Calculated properties

Formula; Symmetry; Case; Method; Calculated band gap [eV]
trigonal HfPt2S6 (hafnium platinum sulfide); #162; ultrathin sheet, 2L; rVV10; 1.31